- gaseous YCp2Br⁺, doublet, cation of: bromobis(cyclopentadienyl)yttrium: ωB97X-D3(BJ) Hirshfeld partial charge on yttrium 0.64 e, least positive Hirshfeld charge on one cyclopentadienyl ligand 0.08 e, most positive Hirshfeld charge on one cyclopentadienyl ligand 0.47 e, Hirshfeld partial charge on bromine -0.18 e, Hirshfeld atomic spin population of yttrium 0.02, lowest Hirshfeld spin population on one cyclopentadienyl ligand 0.07